Task: estimate the PBE result for K2TaNbO6 (P4mm) (-2% biaxial strain in the (001) plane) (remark: doubtful).
Answer: harmonic mean of the directional hole effective masses 1.681 m0

Q: What does PBE give for Cs2ClBr (P4mm) (remark: doubtful)?
A: The harmonic mean of the directional hole effective masses is 1.914 m0.